Computed values

Q: What does DFT (PBEsol) give for NaGaAs [C2/m] ((001) in-plane biaxial strain of -3%)?
A: The elastic strain energy is 9.958 meV atom⁻¹ and the mean in-plane stress σ_∥ (positive = tensile) is -2.423 GPa.

Q: What does Stillinger-Weber (force field) give for CdHgZn2Te4 [P-42m]?
A: The V/N is 31.0 A^3/atom.